Computed values

## FeNa4O5 (P-1, triclinic)
r2SCAN+U results
ΔE_f: -1.44 eV/atom

## Li5AlS4 (Pmmn)
r2SCAN results
ΔE_f: -1.50 eV/atom

## Nb3Cl8 (P3m1)
r2SCAN+rVV10 results
ΔE_f: -1.65 eV/atom
expt.: Nb3Cl8 (Nb3Cl8 type, P-3m1): formation enthalpy = -1610 kJ/mol

## Al2BeGeO6 (P21, monoclinic)
r2SCAN results
ΔE_f: -2.80 eV/atom

## uranyl bromide (C2/m, monoclinic)
r2SCAN+U results
ΔE_f: -2.27 eV/atom
expt.: UO2Br2 (phase not stated): formation enthalpy = -2.3577 eV/atom (298.15 K, solution calorimetry)

## CrRb2F4 (P4/mmm, tetragonal)
r2SCAN+U results
ΔE_f: -2.87 eV/atom

## SnRh2La2 (P4/mbm, tetragonal)
PBE results
ΔE_f: -0.78 eV/atom

## Er3LaCO4 (Cmc21, orthorhombic)
PBE results
ΔE_f: -2.70 eV/atom

## VTaTh2N6 (P21/c, monoclinic)
r2SCAN results
ΔE_f: -1.55 eV/atom

## NaSbBr6 (R-3, rhombohedral)
r2SCAN results
ΔE_f: -0.78 eV/atom

## MgRbP (P4/nmm, tetragonal)
PBE results
ΔE_f: -0.64 eV/atom

## MnLaGeH (P4/nmm, tetragonal)
r2SCAN results
ΔE_f: -0.76 eV/atom